DFT results

monoclinic HfO2 (space group P21/c), F on O's site next to interstitial H, on the O site with 4 Hf neighbours at a mean 2.20 Å, net spin 1 μB at charge -1 and 0 μB at charge -2, in a metastable form at charge -1 by DD-r2SCAN (remark: it has rearranged away from the named sites; one charge is never the lowest (negative U); such barriers missed their lab check, and real ones can be far lower) → classical electron-capture energy barrier from the crossing of the configuration-coordinate curves, initial charge -1 0.00 eV, Marcus barrier for electron capture in charge state -1 0.01 eV
β-Ga$_2$O$_3$ (space group C2/m), Ga self-interstitial, total magnetic moment 1 μB for q = +2 and 0 μB for q = +1 by HSE (remark: one charge is never the lowest (negative U); from an extrapolated curve; such barriers missed their lab check, and real ones can be far lower) → classical electron-capture energy barrier from the crossing of the configuration-coordinate curves, initial charge +2 0.02 eV, Marcus barrier for electron capture in charge state +2 0.04 eV
β-Si$_3$N$_4$, Se at the N position, N site surrounded by 3 Si atoms averaging 1.74 Å away, m$_{tot}$(q = -1) = 0 μB, m$_{tot}$(q = -2) = 1 μB, q = -1 not in its ground-state configuration by DD-r2SCAN (remark: it has rearranged away from the named sites; one charge is never the lowest (negative U); from an extrapolated curve; such barriers missed their lab check, and real ones can be far lower) → classical electron-capture energy barrier from the crossing of the configuration-coordinate curves, initial charge -1 0.17 eV
4H-SiC (space group P6$_3$mc), B at an interstitial site, N↑ − N↓ equivalent to 0 μB at q = +1 and 1 μB at q = 0, higher-lying local minimum at q = +1 by HSE (remark: one charge is never the lowest (negative U); such barriers missed their lab check, and real ones can be far lower) → classical electron-capture energy barrier from the crossing of the configuration-coordinate curves, initial charge +1 0.49 eV, Marcus barrier for electron capture in charge state +1 0.18 eV, nonradiative hole capture barrier in the Marcus approximation, charge state 0 before capture 1.18 eV
Si-I, Au substitutional paired with an In substitutional, total magnetic moment 1 μB for q = -1 and 0 μB for q = -2 by HSE (remark: from an extrapolated curve; such barriers missed their lab check, and real ones can be far lower) → classical activation energy for hole capture at charge -2, from the CC diagram 1.97 eV
alpha-quartz SiO$_2$ (space group P3$_2$21), C at an interstitial site, total magnetic moment 1 μB for q = -1 and 0 μB for q = -2 by HISS (remark: such barriers missed their lab check, and real ones can be far lower) → classical electron-capture energy barrier from the crossing of the configuration-coordinate curves, initial charge -1 0.00 eV, Marcus barrier for electron capture in charge state -1 0.00 eV
diamond-cubic Ge (space group Fd-3m), Bi on Ge's site next to a vacancy of Ge, net spin 1 μB at charge 0 and 2 μB at charge -1 by HSE (remark: the spin is unsure; depends on the cell's size; from an extrapolated curve; such barriers missed their lab check, and real ones can be far lower) → classical electron-capture energy barrier from the crossing of the configuration-coordinate curves, initial charge 0 2.08 eV
α-GaN, N on the Ga site, total magnetic moment 1 μB for q = +3 and 0 μB for q = +2 by DD-r2SCAN (remark: from an extrapolated curve; such barriers missed their lab check, and real ones can be far lower) → classical electron-capture energy barrier from the crossing of the configuration-coordinate curves, initial charge +3 2.43 eV
cubic GaAs, P at the Ga position, N↑ − N↓ equivalent to 1 μB at q = +1 and 0 μB at q = 0, higher-lying local minimum at q = 0 by r²SCAN (remark: the same atoms are lower as another defect; such barriers missed their lab check, and real ones can be far lower) → classical electron-capture energy barrier from the crossing of the configuration-coordinate curves, initial charge +1 0.03 eV, Marcus barrier for electron capture in charge state +1 0.02 eV, classical activation energy for hole capture at charge 0, from the CC diagram 0.83 eV, nonradiative hole capture barrier in the Marcus approximation, charge state 0 before capture 0.78 eV
m-ZrO$_2$, Te at the O position, O site surrounded by 4 Zr atoms averaging 2.21 Å away, m$_{tot}$(q = +3) = 1 μB, m$_{tot}$(q = +2) = 0 μB, q = +2 not in its ground-state configuration by r²SCAN (remark: it has rearranged away from the named sites; one charge is never the lowest (negative U); from an extrapolated curve; such barriers missed their lab check, and real ones can be far lower) → classical electron-capture energy barrier from the crossing of the configuration-coordinate curves, initial charge +3 0.35 eV
monoclinic InGaZnO$_4$ (space group P2/m), Zn on the In site, with an ordered cation distribution, In sublattice site surrounded by 6 O at 2.19 Å on average, net spin moment 1 μB when the charge is 0 and 0 μB when it is -1, in a metastable geometry when it is -1 by HISS (remark: the carrier changes its orbital on the way; from an extrapolated curve; such barriers missed their lab check, and real ones can be far lower) → classical activation energy for hole capture at charge -1, from the CC diagram 0.00 eV
zinc blende Si$_{0.5}$Ge$_{0.5}$ (space group F-43m), Ge vacancy paired with F at an interstitial site, ordered-alloy cell, N↑ − N↓ equivalent to 0 μB with defect charge +1 and 1 μB with defect charge 0 by r²SCAN (remark: the same atoms are lower as another defect; one charge is never the lowest (negative U); one charge would lose its carrier to a band; from an extrapolated curve; such barriers missed their lab check, and real ones can be far lower) → classical electron-capture energy barrier from the crossing of the configuration-coordinate curves, initial charge +1 1.18 eV